First-principles data

rev-vdW-DF2 gives Al(C2H5)(CH3O) adsorbed on Al-terminated D023-ZrAl3(110) a shortest Al–Zr bond length between adsorbate and surface of 2.82 angstrom, a shortest bond between an Al atom of the adsorbate and an Al atom of the surface of 2.86 angstrom, a shortest O–Al bond length between adsorbate and surface of 1.88 angstrom, an Al-C bond length of the adsorbed species of 1.98 angstrom, a d(C–C) in the adsorbate of 1.54 angstrom and an Al-O bond length of the adsorbed species of 1.87 angstrom.